Formula, Symmetry, Case, Functional, Remark, Result
Aurivillius-phase SrBi2Ta2O9, No. 36, "point defect Mn_i, in the growth that favours it most, with chemical potentials relative to the elements of -2.02 eV for Mn", r2SCAN with HSE06 band edges, a lower state may be missing; an unsure finite-size correction; not checked against measurements, E_form at the VBM (q = +7) -9.84 eV
Ruddlesden-Popper Sr5Ti4O13 supercell (2 f.u.) in which Sn replaces 2 of the Ti atoms, -, "lowest arrangement found, stress-free, space group Cc, the ideal Ruddlesden-Popper cell's axes a ≤ b", PBEsol, "the same calculation in r2SCAN+rVV10 missed its lab check; functionals disagree on whether it's polar; the cell is polar, so this may be a frozen ferroelectric's response", soft-mode frequency ωs in the a direction 88 1/cm; soft TO mode frequency for E ∥ b 88 1/cm; soft-mode frequency ωs in the c direction 174 1/cm; relative contribution of the soft mode to the lattice dielectric constant along a 0.11; soft-mode dielectric strength normalised to the sum over all polar phonons (E ∥ b) 0.11; relative contribution of the soft mode to the lattice dielectric constant along c 0.10
first transition state in the aqueous cleavage of the Si-N bond of Si(NH2)(OH)2-NH2 (a cluster model of silicon nitride) by HO2⁻ (keeping its O-O bond), -, "3 further explicit waters, etchant at 1 mol/L, associative path; at this point: Si-O forms", B3LYP-D4/C-PCM, -, Si-N bond distance (bond to the leaving group) 1.748 Å; magnitude of the imaginary frequency ν‡ 55 1/cm; forming Si–O bond distance 2.679 Å; entering group–reaction centre–leaving group angle 77 °
HCHO adsorbed on Rh(111) precovered with 1.9 acac per nm², -, "1.57 nm² cell, acac: acetylacetonate", r2SCAN+rVV10//rev-vdW-DF2, the same calculation in rev-vdW-DF2 missed its lab check on clean surfaces; the slab's lower magnetic state isn't used, adsorption energy ΔE_ads (exothermic negative) -1.36 eV